First-principles data

Calculations on the (101) surface of CaCdF4 (P4/mmm) (12.7 Å film) with DFT-PBE yield a VBM depth below vacuum of 8.00 eV.

With PBE+D3(BJ), we obtain for a substitutional bismuth impurity at the selenium site (next to 3 Sn) in SnZnSe2 (R3m) (1/14 substitution) a calculated width of the largest electronic gap close to E_F of 0.317 eV and a calculated highest occupied to lowest unoccupied eigenvalue gap of 0.000 eV.

With DFT-PBEsol, we obtain for the (11-20) face of Hf3ZrN4 (R-3m) (slab thickness = 8.0 Å) an avg. NN distance r_NN of 2.159 Å, a film thickness measured between the outermost atomic centers of 6.324 Å and a shortest nearest-neighbor distance of 2.112 Å.

Calculations on spinel Fe2GaO4 with DFT-PBEsol yield an enthalpy of formation of -1.45 eV per atom.

Calculations on a substitutional indium impurity at the tin site in SrSnO3 (Imma) (1/6 substitution) with DFT-PBEsol yield a substitution energy E_sub of 2.44 eV.

Calculations on MgZnSc4Se8 (F-43m) with DFT-PBEsol yield an enthalpy of formation of -1.48 eV per atom.

With optB88-vdW, we obtain for the (001) face of ZnSnO3 (C2/m) (slab thickness = 12.0 Å) a calculated energy band gap of 1.47 eV. As measured, ZnSnO3 (phase not stated) has a band gap of 3.5 eV (1e+20 carriers per cm³).

With r2SCAN+rVV10, we obtain for a neutral hafnium vacancy in HfZrO4 (P-4m2) (pure-element reservoirs, 24-atom supercell) (remark: doubtful: it includes the strain energy of another functional's geometry) an E_f of 17.36 eV.